Calculated properties

With DFT (r2SCAN), we obtain for a Ga atom (bonded to 4 O; 2.38 Å from the defect) at interstitial H (charge +1; as a hydroxyl; nearest metals Ga at 2.4 Å, Ga at 2.4 Å, In at 2.8 Å, In at 2.9 Å and Ga at 3.0 Å) in amorphous In-Ga oxide (In:Ga = 1:1) (remark: such values missed their lab check; a learned potential made the glass; includes a lasting rearrangement of the glass) a gallium-71 quadrupolar coupling C_Q of 22.1 MHz and a quadrupole asymmetry parameter η of 0.51. With r²SCAN+rVV10, we obtain for SiMe4 adsorbed on GaN(0001), with OH on three in four of the top Ga atoms and H2O on the rest (coverage 0.95 per nm², intact) (remark: the slab has an unscreened polarization field; the surface is metastable, as it has a lower form) a net QTAIM charge of the adsorbate of 0.01 e and a change in vacuum level on adsorption of -0.03 eV. Calculations on the reaction N2H4* → 2 NH2* on Ru(10-15) precovered with 2.2 tmm per nm² (1.35 nm² cell, tmm: trimethylenemethane) with harmonic transition-state theory on rev-vdW-DF2 (remark: this method missed its lab check on clean surfaces' barriers; the layer has a lower arrangement that the search missed; counts from the reactant's rearranged layer; the search may have missed a lower arrangement of the layer; any barrier to entering the layer is left out) yield a log10 γ (reaction probability per gas-phase collision with the surface, no blocking by the layer, 300 °C) of 0.0. Calculations on Ga on Hf's site next to Ta on Hf's site in HfZrO4 in Pc (polar orthorhombic phase, Hf and Zr in alternate (001) planes, charge +1, spin 1/2, about C1 symmetry, nucleus: O with 2 Zr at 2.04 to 2.15 Å and 1 Hf at 2.14 Å, 2.83 Å from the atom with the most spin) with PBEsol on HSE06 geometries (remark: a lower, rearranged state exists) yield a ¹⁷O isotropic hyperfine coupling constant of -2.42 MHz, a ¹⁷O anisotropic HFCC A_aniso (A∥ = A_iso + 2A_aniso) of -2.93 MHz, an oxygen-17 quadrupole coupling constant (QCC) of 1.81 MHz and a site spin magnetisation (Voronoi-cell integration) of 0.017 electrons.